HSE06 ΔSCF on r2SCAN+rVV10 geometries gives a surface Zn atom (bonded to 3 O, and to Cl of the adsorbate; 1.6 Å below the adsorbate-free surface's top heavy atom) beside intact adsorbed ZnCl2 on bare a-InGaZnO4 (coverage 0.86 per nm²) (remark: its lab check passed, but had no case like this; one small patch, and a learned potential made the glass) a ΔEB(Zn 2p3/2) relative to the substrate line of 0.66 eV.
transition-state theory on PBE0-D3(BJ) on r2SCAN+rVV10 geometries gives one NO molecule in a-SiO2 after densification (remark: not checked against measurements; the glass is a bond-switching model; the search can miss sites where the gas takes an electron or reacts; uncertain by an order of magnitude or more; a real film may be far more permeable; in some cells a lower path may be missing) a median log10 gas permeability over 5 cells (mol·m⁻¹·s⁻¹·Pa⁻¹, dilute limit, 25 °C) of -45.8, a median log10 gas permeability over 5 cells (mol·m⁻¹·s⁻¹·Pa⁻¹, dilute limit, 200 °C) of -34.7, a median log10 gas permeability over 5 cells (mol·m⁻¹·s⁻¹·Pa⁻¹, dilute limit, 400 °C) of -29.0 and a median log10 gas permeability over 5 cells (mol·m⁻¹·s⁻¹·Pa⁻¹, dilute limit, 900 °C) of -23.1.